We ran r2SCAN+rVV10 on a surface O atom (bonded to 2 Ta, and to Ta of the adsorbate; 1.8 Å below the adsorbate-free surface's top heavy atom) beside the adsorbed product of the step O-H* + Ta(NMe2)5 → O-Ta(NMe2)4* + HNMe2 on amorphous Ta2O5 with 4.7 OH per nm² (coverage 0.79 per nm²) (remark: one small patch, and a learned potential made the glass; the surface is metastable, as it has a lower form; the product may have lower forms) and found that its distance from O to its nearest bonded Ta neighbour is 2.02 angstrom, its largest bond length d(O–Ta) is 2.15 angstrom and its substrate–adsorbate bond distance d(O–Ta) is 2.06 angstrom.